Task: estimate the DFT (r2SCAN) result for Sr2PdPt3Si4 in P-4m2.
Answer: energy of formation -0.94 eV/atom

Q: What does r2SCAN+rVV10 give for triclinic C14H13AuClN3 in P-1?
A: The energy of formation is -0.04 eV/atom.

Q: What does r2SCAN+U give for cubic Ba2FeRhO6 in Fm-3m?
A: The energy of formation is -2.09 eV/atom.

Q: What does DFT (r2SCAN) give for tetragonal Ba4NpN5 in I4?
A: The energy of formation is -0.94 eV/atom.

Q: What does DFT (r2SCAN) give for monoclinic NiRuTe4 in P2_1/c?
A: The energy of formation is -0.26 eV/atom.

Task: estimate the DFT (r2SCAN) result for orthorhombic V6PtGa5 in Immm.
Answer: energy of formation -0.42 eV/atom

Task: estimate the r2SCAN+rVV10 result for monoclinic Sr3Y4Te8 in C2/m.
Answer: energy of formation -1.76 eV/atom

Q: What does r2SCAN+U give for monoclinic Sr6CrRu2O12 in C2/m?
A: The energy of formation is -2.59 eV/atom.

Task: estimate the r2SCAN+rVV10 result for CsCe2S4 in Pnma.
Answer: energy of formation -2.10 eV/atom

Task: estimate the DFT (r2SCAN) result for monoclinic La4CoGa in C2/c.
Answer: energy of formation -0.22 eV/atom

Task: estimate the DFT (r2SCAN) result for Tl2PbRuF8 in P2/m.
Answer: energy of formation -2.11 eV/atom

Q: What does DFT (r2SCAN) give for tetragonal ErCoGa5 in P4/mmm?
A: The energy of formation is -0.46 eV/atom.

Task: estimate the DFT (r2SCAN) result for Y2CuAuSi2 in P-6m2.
Answer: energy of formation -0.81 eV/atom

Task: estimate the DFT (r2SCAN) result for Sc2Pd9Cu in P4/mmm.
Answer: energy of formation -0.59 eV/atom

Q: What does DFT (r2SCAN) give for monoclinic Bi3CuS5 in C2/m?
A: The energy of formation is -0.36 eV/atom.

Q: What does r2SCAN+U give for monoclinic MgMn2Si4O12 in C2?
A: The energy of formation is -2.79 eV/atom.

Task: estimate the r2SCAN+U result for rhombohedral Li2MnSn3O8 in R-3m.
Answer: energy of formation -2.02 eV/atom

Task: estimate the DFT (r2SCAN) result for orthorhombic LaNi2Au3 in Imm2.
Answer: energy of formation -0.42 eV/atom

Task: estimate the DFT (r2SCAN) result for trigonal Ba6Y2PtRu3O18 in P3m1.
Answer: energy of formation -2.46 eV/atom

Q: What does r2SCAN+rVV10 give for C20H18 in C2?
A: The energy of formation is 0.00 eV/atom.

Task: estimate the DFT (r2SCAN) result for orthorhombic Y2PdGa in Amm2.
Answer: energy of formation -0.80 eV/atom

Q: What does DFT (r2SCAN) give for RbAm(CO3)2 in C2/c?
A: The energy of formation is -2.14 eV/atom.

Q: What does DFT (r2SCAN) give for Ta4MnSi3 in I4/mcm?
A: The energy of formation is -0.58 eV/atom.

Q: What does DFT (r2SCAN) give for rhombohedral Hf3NbCo8 in R3m?
A: The energy of formation is -0.20 eV/atom.

Task: estimate the DFT (r2SCAN) result for BaAg4Al6 in P-6m2.
Answer: energy of formation -0.16 eV/atom

Q: What does r2SCAN+rVV10 give for monoclinic Ac2CdCl8 in C2/m?
A: The energy of formation is -2.47 eV/atom.

Task: estimate the r2SCAN+U result for monoclinic V3Sb(PO4)4 in Pm.
Answer: energy of formation -2.38 eV/atom

Task: estimate the DFT (r2SCAN) result for hexagonal K3ReF8 in P6_3mc.
Answer: energy of formation -2.78 eV/atom

Q: What does DFT (r2SCAN) give for trigonal NaLiReF6 in P-31c?
A: The energy of formation is -2.72 eV/atom.

Task: estimate the DFT (r2SCAN) result for tetragonal Pd15Ga4Bi in P4/mmm.
Answer: energy of formation -0.41 eV/atom

Q: What does DFT (r2SCAN) give for orthorhombic WRu2Ir in Ama2?
A: The energy of formation is -0.23 eV/atom.

Task: estimate the DFT (r2SCAN) result for tetragonal V5NiIr4 in P4/mmm.
Answer: energy of formation -0.46 eV/atom